formula; system; functional; remark; net number of unpaired electrons at 1.8 Å; net number of unpaired electrons at 2 Å; net number of unpaired electrons at 2.2 Å
isolated system of one neutral tantalum atom and one neutral lead atom; most stable electronic state found within the spin-unrestricted approach; scalar-relativistic r2SCAN; spin-contaminated, so the true ground state's may differ; 1; 1; 1